{"compound": "Ag₂LiPd₂", "space_group": "P6₃/mmc, hexagonal", "method": "DFT-r2SCAN", "net spin moment [μ_B/atom]": 0.00}
{"compound": "Al₂CdN₄Si", "space_group": "Pmn2₁, orthorhombic", "system": "temperature: 300", "method": "r2SCAN+rVV10", "maximum directional lattice thermal conductivity at 300 K from the Boltzmann transport equation with r2SCAN [W/(m K)]": 61.42, "isotopically pure average lattice thermal conductivity at 300 K (r2SCAN, BTE) [W/(m K)]": 55.72, "four-phonon (4ph) share of scattering among the phonons responsible for heat transport at 300 K from the Peierls–Boltzmann equation in r2SCAN [%]": 3.2, "mean free path above which phonons carry half of the heat at 300 K (Boltzmann transport, r²SCAN) [nm]": 801.6, "κph,a (300 K, r2SCAN BTE) [W/(m K)]": 54.74, "κ_lat,b (300 K, BTE, r2SCAN) [W/(m K)]": 46.51}
{"compound": "CsCaInS3", "space_group": "Cmcm", "method": "optB88-vdW", "mean atomic volume [Å³/atom]": 29.7}
{"compound": "PbTe₃", "space_group": "P4/mmm, tetragonal", "system": "(210) facet", "method": "r2SCAN+rVV10", "surface formation energy [J/m²]": 0.39}
{"compound": "As₂Mg", "space_group": "Pna2₁, orthorhombic", "method": "r2SCAN+rVV10", "net spin moment [μ_B/atom]": 0.00}
{"compound": "Ag₃Ge₃P₆SiSn", "space_group": "Cm, monoclinic", "system": "(112̄) facet", "method": "r2SCAN+rVV10", "remark": "may be polar", "surface formation energy [J/m²]": 1.06}
{"compound": "Tl2CuCdScTe4", "space_group": "P3m1", "method": "DFT-r2SCAN", "D_calc [g/cm3]": 6.71, "formation energy with respect to competing phases [meV atom⁻¹]": 36, "cohesive energy per atom [eV/atom]": 3.12}
{"compound": "Be₃Nb₂Si", "space_group": "R3̄m, rhombohedral", "method": "DFT-r2SCAN", "shear modulus [GPa]": 159, "elastic modulus (E) [GPa]": 371}